{"formula": "α-PbO2-type tin dioxide", "sg": "Pbcn, orthorhombic", "case": "+2.4% biaxial strain parallel to (001), zero out-of-plane strain", "xc": "rigid-ion Morse (force field)", "energy difference ΔE with respect to the unstrained lattice [meV atom⁻¹]": 19.14, "mean in-plane stress σ∥ (positive = tensile) [GPa]": 10.15}
{"formula": "GeSi5", "sg": "Imm2", "case": "-0.75% uniaxial strain along [010]", "xc": "DFT (PBEsol)", "energy difference ΔE with respect to the unstrained lattice [meV atom⁻¹]": 0.558, "uniaxial stress (tension positive) [GPa]": -1.172}
{"formula": "wurtzite magnesium telluride", "sg": "P6_3mc, hexagonal", "case": "[11-20]–[1-100] shear strain: +4.5%", "xc": "r2SCAN meta-GGA", "energy difference ΔE with respect to the unstrained lattice [meV atom⁻¹]": 2.763, "shear stress σs [GPa]": 0.582}
{"formula": "GaAl2P2As", "sg": "I-4m2", "case": "+4.5% biaxial strain in the (001) plane, other dimensions held", "xc": "DFT (PBEsol)", "energy difference ΔE with respect to the unstrained lattice [meV atom⁻¹]": 43.95, "mean in-plane stress σ∥ (positive = tensile) [GPa]": 6.759}
{"formula": "chalcopyrite MgSiP2", "sg": "I-42d", "case": "-2.25% uniaxial strain along [001]", "xc": "DFT (PBEsol)", "energy difference ΔE with respect to the unstrained lattice [meV atom⁻¹]": 0.945, "uniaxial stress (tension positive) [GPa]": -0.619}
{"formula": "Cs3Ag2Cl2Br3", "sg": "I4/mmm", "case": "+2% uniaxial strain along [110], other dimensions held", "xc": "DFT (PBEsol)", "energy difference ΔE with respect to the unstrained lattice [meV atom⁻¹]": 1.607, "uniaxial stress (tension positive) [GPa]": 0.701}
{"formula": "GaAlBP3", "sg": "P3m1, trigonal", "case": "(0001) in-plane biaxial strain of +1.5%", "xc": "DFT (PBEsol)", "energy difference ΔE with respect to the unstrained lattice [meV atom⁻¹]": 4.772, "mean in-plane stress σ∥ (positive = tensile) [GPa]": 2.904}
{"formula": "montroydite (mercury(II) oxide)", "sg": "Pnma, orthorhombic", "case": "(001) in-plane biaxial strain of +2%", "xc": "PBEsol+D3(BJ)", "remark": "doubtful: it relaxed to a cell whose proportions differ from the given one's by over 8%", "energy difference ΔE with respect to the unstrained lattice [meV atom⁻¹]": 3.527, "mean in-plane stress σ∥ (positive = tensile) [GPa]": 2.001}
{"formula": "ordered MgS0.6Se0.4", "sg": "Cm, monoclinic", "case": "+2.4% biaxial strain parallel to (001), zero out-of-plane strain", "xc": "DFT (PBEsol)", "energy difference ΔE with respect to the unstrained lattice [meV atom⁻¹]": 9.735, "mean in-plane stress σ∥ (positive = tensile) [GPa]": 2.594}
{"formula": "Zn6TiO8", "sg": "Fm-3m, cubic", "case": "+1.5% uniaxial strain parallel to [111]", "xc": "DFT (PBEsol)", "energy difference ΔE with respect to the unstrained lattice [meV atom⁻¹]": 1.275, "uniaxial stress (tension positive) [GPa]": 2.645}
{"formula": "rhombohedral tungsten disulfide", "case": "[11-20]–[1-100] shear strain: +2.4%", "xc": "PET-OMat-S+D3(BJ) (machine-learned potential)", "energy difference ΔE with respect to the unstrained lattice [meV atom⁻¹]": 3.045, "shear stress σs [GPa]": 2.276}
{"formula": "silver(II) sulfate", "sg": "P-1, triclinic", "case": "(010) in-plane biaxial strain of +1.5%", "xc": "PET-OMAD-S (machine-learned potential)", "energy difference ΔE with respect to the unstrained lattice [meV atom⁻¹]": 0.705, "mean in-plane stress σ∥ (positive = tensile) [GPa]": 0.500}
{"formula": "defect zinc blende Si3P4", "case": "(110) in-plane biaxial strain of +0.75%", "xc": "vdW-DF", "energy difference ΔE with respect to the unstrained lattice [meV atom⁻¹]": 1.034, "mean in-plane stress σ∥ (positive = tensile) [GPa]": 1.124}
{"formula": "ordered Mg0.8Zn0.2O", "sg": "R-3m, rhombohedral", "case": "(0001) in-plane biaxial strain of +1.6%", "xc": "r2SCAN meta-GGA", "energy difference ΔE with respect to the unstrained lattice [meV atom⁻¹]": 5.575, "mean in-plane stress σ∥ (positive = tensile) [GPa]": 6.106}
{"formula": "SrCu2O2", "sg": "I4_1/amd, tetragonal", "case": "(001) in-plane biaxial strain of +0.5%", "xc": "r2SCAN meta-GGA", "energy difference ΔE with respect to the unstrained lattice [meV atom⁻¹]": 0.112, "mean in-plane stress σ∥ (positive = tensile) [GPa]": 0.454}
{"formula": "ordered Cs0.5RbK0.5S", "sg": "P-4m2, tetragonal", "case": "+3.6% axial strain along [100] at fixed cross-section", "xc": "PBEsol+D3(BJ)", "energy difference ΔE with respect to the unstrained lattice [meV atom⁻¹]": 4.552, "uniaxial stress (tension positive) [GPa]": 1.093}
{"formula": "galena (PbS)", "sg": "Fm-3m", "case": "+1.5% shear strain between [110] and [001]", "xc": "rev-vdW-DF2", "energy difference ΔE with respect to the unstrained lattice [meV atom⁻¹]": 0.387, "shear stress σs [GPa]": 0.303}
{"formula": "B2 CoFe", "sg": "Pm-3m", "case": "-1.2% biaxial strain in the (110) plane", "xc": "MEAM (force field)", "energy difference ΔE with respect to the unstrained lattice [meV atom⁻¹]": 4.712, "mean in-plane stress σ∥ (positive = tensile) [GPa]": -5.533}
{"formula": "beryllium telluride", "sg": "F-43m, cubic", "case": "-2.25% uniaxial strain parallel to [110]", "xc": "PBEsol+D3(BJ)+SOC", "energy difference ΔE with respect to the unstrained lattice [meV atom⁻¹]": 3.892, "uniaxial stress (tension positive) [GPa]": -2.622}
{"formula": "InAl7N5AsP2", "sg": "Pm, monoclinic", "case": "+2% uniaxial strain parallel to [010]", "xc": "DFT (PBEsol)", "energy difference ΔE with respect to the unstrained lattice [meV atom⁻¹]": 2.477, "uniaxial stress (tension positive) [GPa]": 2.996}
{"formula": "ordered GaAs0.5Sb0.5", "sg": "P3m1, trigonal", "case": "+2.4% axial strain along [11-20] at fixed cross-section", "xc": "DFT-LDA", "energy difference ΔE with respect to the unstrained lattice [meV atom⁻¹]": 4.843, "uniaxial stress (tension positive) [GPa]": 2.572}
{"formula": "In2CdF4", "sg": "I4/mmm, tetragonal", "case": "(001) in-plane biaxial strain of +3.6%", "xc": "r2SCAN+rVV10", "energy difference ΔE with respect to the unstrained lattice [meV atom⁻¹]": 14.19, "mean in-plane stress σ∥ (positive = tensile) [GPa]": 3.759}
{"formula": "fcc palladium", "case": "+1.6% uniaxial strain parallel to [111]", "xc": "GFN1-xTB (tight binding)", "energy difference ΔE with respect to the unstrained lattice [meV atom⁻¹]": 0.415, "uniaxial stress (tension positive) [GPa]": 0.811}
{"formula": "Mg5S2Te3", "sg": "I-4m2", "case": "+5.4% shear strain between [110] and [001]", "xc": "OFR2", "energy difference ΔE with respect to the unstrained lattice [meV atom⁻¹]": 5.015, "shear stress σs [GPa]": 1.077}